| Formula | Space group | System | Theory | Remark | ²⁷Al CQ [MHz] | Asymmetry parameter η | Integrated spin magnetization in the atom's Voronoi volume [electrons] | s-projected spin magnetization within the atom's PAW sphere [electrons] | Integrated p spin density inside the atomic PAW sphere [electrons] | d-projected spin magnetization within the atom's PAW sphere [electrons] |
|---|---|---|---|---|---|---|---|---|---|---|
| aluminium nitride | - | Ca–Sc complex (Ca(Al)–Sc(Al)), charge 0, spin 1/2, about C1 symmetry, nucleus: Al with 4 N at 1.85 to 1.90 Å, 1.9 Å from the atom with the most spin | HSE06 | - | 6.28 | 0.68 | -0.005 | -0.003 | -0.006 | 0.003 |
| alpha-aluminum(III) oxide | R-3c | C–Zr complex (C(Al)–Zr(Al)), charge -1, spin 1/2, about C1 symmetry, nucleus: Al with 6 O at 1.81 to 1.97 Å, 2.68 Å from the atom with the most spin | HSE06 | this charge is never the stable one | -2.91 | 0.43 | 0.013 | 0.006 | 0.005 | 0.002 |